DFT results

InAs (space group F-43m) doped with 5.6×10²⁰ cm⁻³ Be occupying 3.12% of the In sublattice, neutral dopants in a periodic supercell, lattice constants fixed at the undoped r2SCAN+rVV10 values, without SOC / LAK on r2SCAN geometries (remark: not checked against measurements) / valence-band shift ΔE_v relative to the undoped crystal, aligned at the host cores 0.038 eV / unfolded spectral weight of the valence band maximum 98 % / percentage contribution of beryllium to the valence band maximum (VBM) 0.3 % / ΔE_CBM (doped minus undoped, host cores aligned) 0.054 eV / conduction-band-edge spectral weight after doping 100 % / Be contribution to the conduction band minimum 1.1 %
SiGe (space group F-43m) doped with 7.3×10²⁰ cm⁻³ Ga occupying 3.12% of the Si sublattice, ordered alloy, neutral dopants in a periodic supercell, undoped r2SCAN lattice parameters, without SOC / HSE06 on r2SCAN geometries (remark: not checked against measurements) / valence-band shift ΔE_v relative to the undoped crystal, aligned at the host cores 0.136 eV / unfolded spectral weight of the valence band maximum 96 % / percentage contribution of gallium to the valence band maximum (VBM) 3.5 % / ΔE_CBM (doped minus undoped, host cores aligned) 0.055 eV / conduction-band-edge spectral weight after doping 99 % / Ga contribution to the conduction band minimum 1.0 %
SiGe (F-43m) with 6.25% of the Si atoms replaced by Al (1.5×10²¹ cm⁻³), ordered alloy, neutral dopants in a periodic supercell, undoped r2SCAN lattice parameters, without SOC / HSE06 on r2SCAN geometries (remark: not checked against measurements) / valence-band shift ΔE_v relative to the undoped crystal, aligned at the host cores 0.171 eV / unfolded spectral weight of the valence band maximum 96 % / percentage contribution of aluminum to the valence band maximum (VBM) 3.2 % / ΔE_CBM (doped minus undoped, host cores aligned) 0.073 eV / conduction-band-edge spectral weight after doping 99 % / Al contribution to the conduction band minimum 1.9 %
As-doped 2H-WS2 (P63/mmc) with 1.56% of S sites substituted (5.7×10²⁰ cm⁻³), layered bulk, neutral dopants in a periodic supercell, undoped r2SCAN+rVV10 lattice parameters, without SOC / TASK on r2SCAN+rVV10 geometries (remark: not checked against measurements) / valence-band shift ΔE_v relative to the undoped crystal, aligned at the host cores 0.068 eV / unfolded spectral weight of the valence band maximum 97 % / percentage contribution of arsenic to the valence band maximum (VBM) 1.5 % / ΔE_CBM (doped minus undoped, host cores aligned) 0.014 eV / conduction-band-edge spectral weight after doping 97 % / As contribution to the conduction band minimum 0.2 %
InP (F-43m) with 6.25% of the In atoms replaced by Si (1.2×10²¹ cm⁻³), neutral dopants in a periodic supercell, lattice constants fixed at the undoped r2SCAN+rVV10 values, without SOC / LAK on r2SCAN geometries (remark: not checked against measurements) / valence-band shift ΔE_v relative to the undoped crystal, aligned at the host cores -0.111 eV / unfolded spectral weight of the valence band maximum 93 % / percentage contribution of silicon to the valence band maximum (VBM) 0.6 % / ΔE_CBM (doped minus undoped, host cores aligned) -0.226 eV / conduction-band-edge spectral weight after doping 92 % / Si contribution to the conduction band minimum 4.2 %
GaAs (F-43m) with Ge on 6.25% of the As sites (1.4×10²¹ cm⁻³), periodic array of neutral dopants, at the undoped r2SCAN lattice, no spin-orbit coupling / HSE06 on r2SCAN geometries (remark: not checked against measurements) / valence-band shift ΔE_v relative to the undoped crystal, aligned at the host cores 0.218 eV / unfolded spectral weight of the valence band maximum 94 % / percentage contribution of germanium to the valence band maximum (VBM) 9.2 % / ΔE_CBM (doped minus undoped, host cores aligned) 0.142 eV / conduction-band-edge spectral weight after doping 97 % / Ge contribution to the conduction band minimum 2.6 %
ZnO (space group P6_3mc) doped with 5.9×10²⁰ cm⁻³ of Zr replacing 1.39% of the Zn atoms, non-SOC calculation, ordered array of neutral impurities, host at its undoped r2SCAN lattice constants / TASK on r2SCAN geometries (remark: not checked against measurements) / valence-band shift ΔE_v relative to the undoped crystal, aligned at the host cores -0.005 eV / unfolded spectral weight of the valence band maximum 92 % / percentage contribution of zirconium to the valence band maximum (VBM) 0.0 % / ΔE_CBM (doped minus undoped, host cores aligned) -0.063 eV / conduction-band-edge spectral weight after doping 98 % / Zr contribution to the conduction band minimum 0.6 %
C2/m β-Ga2O3 with 1.67% F substitution on the O sublattice (9.5×10²⁰ dopants/cm³), periodically repeated neutral dopants, site with 3 Ga neighbors (1 tetrahedrally coordinated), r2SCAN lattice constants of the pristine host, site symmetry m, no SOC / r2SCAN meta-GGA (remark: not checked against measurements; another form is close in energy, and other methods may prefer it) / valence-band shift ΔE_v relative to the undoped crystal, aligned at the host cores -0.027 eV / unfolded spectral weight of the valence band maximum 95 % / percentage contribution of fluorine to the valence band maximum (VBM) 0.1 % / ΔE_CBM (doped minus undoped, host cores aligned) -0.085 eV / conduction-band-edge spectral weight after doping 99 % / F contribution to the conduction band minimum 0.5 %
P63mc 4H-SiC with 2.78% Bi occupancy of the Si sublattice (1.3×10²¹ cm⁻³), neutral dopant in a periodic supercell, quasi-cubic site with 4 C neighbors, undoped r2SCAN lattice parameters, 3m site symmetry, without SOC / r2SCAN meta-GGA (remark: not checked against measurements; another form is close in energy, and other methods may prefer it; its carriers are neither clearly free nor bound) / valence-band shift ΔE_v relative to the undoped crystal, aligned at the host cores -0.023 eV / unfolded spectral weight of the valence band maximum 95 % / percentage contribution of bismuth to the valence band maximum (VBM) 1.8 % / ΔE_CBM (doped minus undoped, host cores aligned) -0.146 eV / conduction-band-edge spectral weight after doping 90 % / Bi contribution to the conduction band minimum 15 %
Cd-doped ZnO (P63mc, 6.25% of Zn sites substituted, 2.6×10²¹ cm⁻³), non-SOC calculation, ordered array of neutral impurities, host at its undoped r2SCAN lattice constants / HSE06 on r2SCAN geometries (remark: not checked against measurements) / valence-band shift ΔE_v relative to the undoped crystal, aligned at the host cores 0.063 eV / unfolded spectral weight of the valence band maximum 92 % / percentage contribution of cadmium to the valence band maximum (VBM) 2.9 % / ΔE_CBM (doped minus undoped, host cores aligned) -0.078 eV / conduction-band-edge spectral weight after doping 99 % / Cd contribution to the conduction band minimum 6.7 %
2H-WS2 (space group P63/mmc) doped with 2.3×10²¹ cm⁻³ arsenic occupying 6.25% of the sulfur sites, layered bulk, neutral dopants in a periodic supercell, undoped r2SCAN+rVV10 lattice parameters, without SOC / HSE06 on r2SCAN+rVV10 geometries (remark: not checked against measurements) / valence-band shift ΔE_v relative to the undoped crystal, aligned at the host cores 0.306 eV / unfolded spectral weight of the valence band maximum 93 % / percentage contribution of arsenic to the valence band maximum (VBM) 6.3 % / ΔE_CBM (doped minus undoped, host cores aligned) 0.056 eV / conduction-band-edge spectral weight after doping 95 % / As contribution to the conduction band minimum 0.9 %
3C-SiC:As (F-43m, [As] = 1.5×10²¹ cm⁻³, 3.12% of Si sites), non-SOC calculation, ordered array of neutral impurities, host at its undoped r2SCAN lattice constants / TASK on r2SCAN geometries (remark: not checked against measurements) / valence-band shift ΔE_v relative to the undoped crystal, aligned at the host cores -0.056 eV / unfolded spectral weight of the valence band maximum 100 % / percentage contribution of arsenic to the valence band maximum (VBM) 0.6 % / ΔE_CBM (doped minus undoped, host cores aligned) -0.090 eV / conduction-band-edge spectral weight after doping 100 % / As contribution to the conduction band minimum 3.9 %
Mg-doped GaN (P63mc, 6.25% of Ga sites substituted, 2.7×10²¹ cm⁻³), non-SOC calculation, ordered array of neutral impurities, host at its undoped r2SCAN lattice constants / r2SCAN meta-GGA (remark: not checked against measurements) / valence-band shift ΔE_v relative to the undoped crystal, aligned at the host cores 0.102 eV / unfolded spectral weight of the valence band maximum 82 % / percentage contribution of magnesium to the valence band maximum (VBM) 1.1 % / difference in valence band edge energy between spin channels (minority minus majority) 0.116 eV / ΔE_CBM (doped minus undoped, host cores aligned) 0.181 eV / conduction-band-edge spectral weight after doping 97 %
boron-doped diamond (Fd-3m, 1.56% of C sites substituted, 2.8×10²¹ cm⁻³), non-SOC calculation, ordered array of neutral impurities, host at its undoped r2SCAN lattice constants / r2SCAN meta-GGA (remark: not checked against measurements) / valence-band shift ΔE_v relative to the undoped crystal, aligned at the host cores 0.249 eV / unfolded spectral weight of the valence band maximum 95 % / percentage contribution of boron to the valence band maximum (VBM) 4.0 % / ΔE_CBM (doped minus undoped, host cores aligned) 0.127 eV / conduction-band-edge spectral weight after doping 98 % / B contribution to the conduction band minimum 0.8 %
ZnO (space group P6_3mc) doped with 8.8×10²⁰ cm⁻³ of Ta replacing 2.08% of the Zn atoms, periodically repeated neutral impurity with 3m point symmetry, at the pure host's r2SCAN lattice constants, SOC not included / r2SCAN meta-GGA (remark: not checked against measurements; its carriers are neither clearly free nor bound) / valence-band shift ΔE_v relative to the undoped crystal, aligned at the host cores -0.036 eV / unfolded spectral weight of the valence band maximum 82 % / percentage contribution of tantalum to the valence band maximum (VBM) 0.1 %
GaAs (F-43m) with 6.25% of the Ga atoms replaced by Be (1.4×10²¹ cm⁻³), non-SOC calculation, ordered array of neutral impurities, host at its undoped r2SCAN lattice constants / HSE06 on r2SCAN geometries (remark: not checked against measurements) / valence-band shift ΔE_v relative to the undoped crystal, aligned at the host cores 0.114 eV / unfolded spectral weight of the valence band maximum 99 % / percentage contribution of beryllium to the valence band maximum (VBM) 1.1 % / ΔE_CBM (doped minus undoped, host cores aligned) 0.145 eV / conduction-band-edge spectral weight after doping 98 % / Be contribution to the conduction band minimum 1.4 %
Si3Ge (P-4m2) with a substitutional Ga concentration of 3.8×10²⁰/cm³ (1.04% of Si lattice sites), ordered alloy, periodic array of neutral dopants, site beside 2 Si and 2 Ge, at the undoped r2SCAN lattice, site symmetry mm2, no spin-orbit coupling / r2SCAN meta-GGA (remark: not checked against measurements; another form is close in energy, and other methods may prefer it) / valence-band shift ΔE_v relative to the undoped crystal, aligned at the host cores 0.076 eV / unfolded spectral weight of the valence band maximum 94 % / percentage contribution of gallium to the valence band maximum (VBM) 3.1 % / ΔE_CBM (doped minus undoped, host cores aligned) 0.029 eV / conduction-band-edge spectral weight after doping 99 % / Ga contribution to the conduction band minimum 0.5 %
InGaZnO4 (space group R3m) doped with 1.4×10²¹ cm⁻³ W on 11.1% of the Ga sites, gallium and zinc occupying different crystal layers, neutral dopant superlattice, r2SCAN cell parameters of the undoped host, site symmetry m (C_s), SOC excluded / HSE06 on r2SCAN geometries (remark: not checked against measurements; another form is close in energy, and other methods may prefer it) / valence-band shift ΔE_v relative to the undoped crystal, aligned at the host cores -0.058 eV / unfolded spectral weight of the valence band maximum 93 % / percentage contribution of tungsten to the valence band maximum (VBM) 0.4 % / difference in valence band edge energy between spin channels (minority minus majority) 0.021 eV / ΔE_CBM (doped minus undoped, host cores aligned) -0.121 eV / conduction-band-edge spectral weight after doping 98 %
P63mc 4H-SiC with 2.08% As occupancy of the C sublattice (1.0×10²¹ cm⁻³), dopants: neutral and periodic, site: hexagonal, neighbors: 4 Si, lattice: undoped r2SCAN, site symmetry: 3m, SOC: off / HSE06 on r2SCAN geometries (remark: not checked against measurements; another form is close in energy, and other methods may prefer it) / valence-band shift ΔE_v relative to the undoped crystal, aligned at the host cores 0.026 eV / unfolded spectral weight of the valence band maximum 96 % / percentage contribution of arsenic to the valence band maximum (VBM) 4.4 % / ΔE_CBM (doped minus undoped, host cores aligned) -0.113 eV / conduction-band-edge spectral weight after doping 99 % / As contribution to the conduction band minimum 1.8 %
SiGe (F-43m) with 6.25% of the Si atoms replaced by In (1.5×10²¹ cm⁻³), ordered alloy, neutral dopants in a periodic supercell, undoped r2SCAN lattice parameters, without SOC / TASK on r2SCAN geometries (remark: not checked against measurements) / valence-band shift ΔE_v relative to the undoped crystal, aligned at the host cores 0.285 eV / unfolded spectral weight of the valence band maximum 87 % / percentage contribution of indium to the valence band maximum (VBM) 7.4 % / ΔE_CBM (doped minus undoped, host cores aligned) 0.106 eV / conduction-band-edge spectral weight after doping 96 % / In contribution to the conduction band minimum 2.4 %
SiGe (space group F-43m) doped with 2.2×10²⁰ cm⁻³ B occupying 0.926% of the Si sublattice, ordered alloy, neutral dopants in a periodic supercell, undoped r2SCAN lattice parameters, without SOC / LAK on r2SCAN geometries (remark: not checked against measurements) / valence-band shift ΔE_v relative to the undoped crystal, aligned at the host cores 0.029 eV / unfolded spectral weight of the valence band maximum 99 % / percentage contribution of boron to the valence band maximum (VBM) 0.7 % / ΔE_CBM (doped minus undoped, host cores aligned) 0.019 eV / conduction-band-edge spectral weight after doping 100 % / B contribution to the conduction band minimum 0.1 %
InAs (F-43m) with C on 3.7% of the In sites (6.6×10²⁰ cm⁻³), periodic array of neutral dopants, at the undoped r2SCAN+rVV10 lattice, no spin-orbit coupling / HSE06 on r2SCAN geometries (remark: not checked against measurements; its carriers are neither clearly free nor bound) / valence-band shift ΔE_v relative to the undoped crystal, aligned at the host cores -0.028 eV / unfolded spectral weight of the valence band maximum 94 % / percentage contribution of carbon to the valence band maximum (VBM) 0.3 %
GaAs (F-43m) with 6.25% of the As atoms replaced by C (1.4×10²¹ cm⁻³), non-SOC calculation, ordered array of neutral impurities, host at its undoped r2SCAN lattice constants / r2SCAN meta-GGA (remark: not checked against measurements) / valence-band shift ΔE_v relative to the undoped crystal, aligned at the host cores 0.047 eV / unfolded spectral weight of the valence band maximum 96 % / percentage contribution of carbon to the valence band maximum (VBM) 3.6 % / ΔE_CBM (doped minus undoped, host cores aligned) -0.185 eV / conduction-band-edge spectral weight after doping 93 % / C contribution to the conduction band minimum 4.8 %
3C-SiC:P (F-43m, [P] = 3.0×10²¹ cm⁻³, 6.25% of Si sites), non-SOC calculation, ordered array of neutral impurities, host at its undoped r2SCAN lattice constants / r2SCAN meta-GGA (remark: not checked against measurements) / valence-band shift ΔE_v relative to the undoped crystal, aligned at the host cores -0.100 eV / unfolded spectral weight of the valence band maximum 98 % / percentage contribution of phosphorus to the valence band maximum (VBM) 1.7 % / ΔE_CBM (doped minus undoped, host cores aligned) -0.105 eV / conduction-band-edge spectral weight after doping 99 % / P contribution to the conduction band minimum 7.8 %
I-doped ZnO (P63mc, 2.78% of O sites substituted, 1.2×10²¹ cm⁻³), non-SOC calculation, ordered array of neutral impurities, host at its undoped r2SCAN lattice constants / HSE06 on r2SCAN geometries (remark: not checked against measurements) / valence-band shift ΔE_v relative to the undoped crystal, aligned at the host cores 0.057 eV / unfolded spectral weight of the valence band maximum 81 % / percentage contribution of iodine to the valence band maximum (VBM) 8.5 % / ΔE_CBM (doped minus undoped, host cores aligned) -0.094 eV / conduction-band-edge spectral weight after doping 95 % / I contribution to the conduction band minimum 1.3 %
InGaZnO4 (space group R3m) doped with 1.4×10²¹ cm⁻³ Zr on 11.1% of the In sites, gallium and zinc occupying different crystal layers, neutral dopant superlattice, r2SCAN cell parameters of the undoped host, SOC excluded / HSE06 on r2SCAN geometries (remark: not checked against measurements) / valence-band shift ΔE_v relative to the undoped crystal, aligned at the host cores -0.004 eV / unfolded spectral weight of the valence band maximum 98 % / percentage contribution of zirconium to the valence band maximum (VBM) 0.0 % / ΔE_CBM (doped minus undoped, host cores aligned) -0.063 eV / conduction-band-edge spectral weight after doping 97 % / Zr contribution to the conduction band minimum 0.7 %
germanium (space group Fd-3m) substitutionally doped with silicon to 6.8×10²⁰ atoms/cm³ (1.56 atomic percent), neutral dopants in a periodic supercell, undoped r2SCAN lattice parameters, without SOC, CBM taken at L / LAK on r2SCAN geometries (remark: not checked against measurements) / valence-band shift ΔE_v relative to the undoped crystal, aligned at the host cores -0.011 eV / unfolded spectral weight of the valence band maximum 100 % / percentage contribution of silicon to the valence band maximum (VBM) 1.0 % / ΔE_CBM (doped minus undoped, host cores aligned) 0.002 eV / conduction-band-edge spectral weight after doping 100 % / Si contribution to the conduction band minimum 0.9 %
germanium-doped SnO2 (P42/mnm) with [Ge_Sn] = 8.6×10²⁰ cm⁻³ (3.12% of that sublattice), non-SOC calculation, ordered array of neutral impurities, host at its undoped r2SCAN lattice constants / r2SCAN meta-GGA (remark: not checked against measurements) / valence-band shift ΔE_v relative to the undoped crystal, aligned at the host cores 0.043 eV / unfolded spectral weight of the valence band maximum 97 % / percentage contribution of germanium to the valence band maximum (VBM) 0.0 % / ΔE_CBM (doped minus undoped, host cores aligned) -0.061 eV / conduction-band-edge spectral weight after doping 99 % / Ge contribution to the conduction band minimum 2.3 %
InAs (space group F-43m) doped with 6.6×10²⁰ cm⁻³ Zn occupying 3.7% of the In sublattice, neutral dopants in a periodic supercell, lattice constants fixed at the undoped r2SCAN+rVV10 values, without SOC / r2SCAN meta-GGA (remark: not checked against measurements) / valence-band shift ΔE_v relative to the undoped crystal, aligned at the host cores 0.055 eV / unfolded spectral weight of the valence band maximum 99 % / percentage contribution of zinc to the valence band maximum (VBM) 1.5 % / ΔE_CBM (doped minus undoped, host cores aligned) 0.060 eV / conduction-band-edge spectral weight after doping 100 % / Zn contribution to the conduction band minimum 1.4 %
4H-SiC (P63mc) with P on 2.08% of the Si sites (1.0×10²¹ cm⁻³), periodic array of neutral dopants, site beside 4 C (quasi-cubic), at the undoped r2SCAN lattice, site symmetry 3m, no spin-orbit coupling / LAK on r2SCAN geometries (remark: not checked against measurements; another form is close in energy, and other methods may prefer it) / valence-band shift ΔE_v relative to the undoped crystal, aligned at the host cores -0.035 eV / unfolded spectral weight of the valence band maximum 99 % / percentage contribution of phosphorus to the valence band maximum (VBM) 0.5 % / ΔE_CBM (doped minus undoped, host cores aligned) -0.062 eV / conduction-band-edge spectral weight after doping 99 % / P contribution to the conduction band minimum 3.8 %
Nb-doped 2H-MoTe2 (P63/mmc) with 3.12% of Mo sites substituted (4.1×10²⁰ cm⁻³), layered bulk, neutral dopants in a periodic supercell, undoped r2SCAN+rVV10 lattice parameters, without SOC / LAK on r2SCAN+rVV10 geometries (remark: not checked against measurements) / valence-band shift ΔE_v relative to the undoped crystal, aligned at the host cores 0.040 eV / unfolded spectral weight of the valence band maximum 97 % / percentage contribution of niobium to the valence band maximum (VBM) 2.7 % / ΔE_CBM (doped minus undoped, host cores aligned) 0.020 eV / conduction-band-edge spectral weight after doping 99 % / Nb contribution to the conduction band minimum 0.9 %
Mg-doped InGaZnO4 (R3m, 6.25% of Zn sites, 7.7×10²⁰ cm⁻³), gallium and zinc occupying different crystal layers, neutral dopant superlattice, r2SCAN cell parameters of the undoped host, SOC excluded / LAK on r2SCAN geometries (remark: not checked against measurements) / valence-band shift ΔE_v relative to the undoped crystal, aligned at the host cores -0.036 eV / unfolded spectral weight of the valence band maximum 95 % / percentage contribution of magnesium to the valence band maximum (VBM) 0.1 % / ΔE_CBM (doped minus undoped, host cores aligned) 0.020 eV / conduction-band-edge spectral weight after doping 100 % / Mg contribution to the conduction band minimum 0.2 %